First-principles data

HSE06 run on C dangling bond back-bonded to three Si atoms near the SiO2/4H-SiC(1-100) interface, Δz = 0.4 Å into 4H-SiC from interface 1 (remark: one site in one model; one charge is only metastable; this method failed its lab check) finished: vertical (+1 → 0) level relative to the valence band maximum of 4H-SiC = 0.28 eV, Franck-Condon shift in the final state of the +1 → 0 charge transition = 0.63 eV, ΔQ = (Σ mi ΔR_i²)^½ between charge states +1 and 0 = 1.6 amu^½ Å